Simulation summary

r²SCAN predicts that TiNiGe2 (100) (#31) (9.8 Å thick) has a near-Fermi-level density of states (DOS, window half-width ≈ 0.2 eV) of 0.497 states/eV per atom.

PBE+D3(BJ) gives Zr_Bi (site 1 of 3) in Bi3SbTe6 (#8) (1 out of 9) a ΔE_sub of -0.97 eV.

r²SCAN predicts that N_O in calcite (calcium carbonate) (1 out of 24) has a unit-cell parameter a of 5.011 Å, a unit cell dimension c of 17.05 Å, a mean separation between the doped site and its nearest neighbour (NN) of 1.310 Å and a lattice volume change on a per-atom basis of 0.624 %.

r²SCAN predicts that Ti_Cr in bcc chromium (dopant: Ti, 6.25%) has a near-Fermi-level density of states (DOS, window half-width ≈ 0.4 eV) of 0.589 states/eV per atom.

PBEsol predicts that Mg2Cd2HgS5 (R3m) has a unit-cell parameter a of 4.087 Å, a unit cell dimension c of 49.83 Å, a mass density of 4.384 g/cm3, an average nearest-neighbor distance ⟨d_NN⟩ of 2.485 Å and a shortest interatomic distance d_min of 2.442 Å.

HSE06@PBE gives barium selenite (010) (#11) (8.5 Å thick) a calculated minimum direct band gap of 5.050 eV.

PET-OMat-S (machine-learned potential) gives neutral v_Mg in MgScAlO4 (#160) (+0.5% biaxial epitaxial strain on (0001) (ordered-phase indexing), 28-atom simulation cell, elemental phases as reference) a formation energy E_f of 8.45 eV.

PBE predicts that Ni2GeSi (#31) has a near-Fermi-level density of states (DOS, window half-width ≈ 0.2 eV) of 0.277 states/eV per atom, an arithmetic mean of the Voigt and Reuss shear moduli of 70.43 GPa and an E_Hill of 182.4 GPa.

r²SCAN+D3(BJ)-ATM predicts that MgZn3S2Se2 (#156) (remark: doubtful: it includes the strain energy of another functional's geometry) has a formation energy of -1.05 eV atom⁻¹.

LDA gives fluorite-type cobalt disilicide (110) (7.5 Å thick) a work function Φ of 5.19 eV. As measured, CoSi2 (Fm-3m) has a work function of 4.55 eV (polycrystal).

B3LYP predicts that CdI2-type MgBr2 (P-3m1) (under -0.5% of biaxial strain in the (0001) plane) has a calculated max. energy gap near E_F of 6.058 eV and a calculated energy gap between occupied and unoccupied states of 6.058 eV. Experiment gives unstrained MgBr2 (P-3m1) a band gap of 8.2 eV.

PBE predicts that a (111)-oriented slab of iron (approx. thickness 8 Å, Ag instead of the outermost Fe) has a near-Fermi-level density of states (DOS, window half-width ≈ 0.2 eV) of 0.783 states/eV per atom and a highest spin moment of any atom of 2.621 μB.

WC gives Nb2AsP (Imm2) (remark: doubtful) a near-Fermi-level density of states (DOS, window half-width ≈ 0.2 eV) of 0.177 states/eV per atom and an average electron speed at the Fermi level of 3.105 10⁵ m/s.

r²SCAN predicts that germanium carbide (#44) has a unit-cell parameter a of 2.730 Å, a b-axis lattice constant of 3.155 Å and a unit cell dimension c of 20.24 Å.

PBEsol gives HfZr5N6 (#47) a near-Fermi-level density of states (DOS, window half-width ≈ 0.4 eV) of 0.307 states/eV per atom.

MACE-MPA-0 (machine-learned potential) gives inverse Heusler Mn2CoAl a cell volume per atom of 11.7 A^3/atom.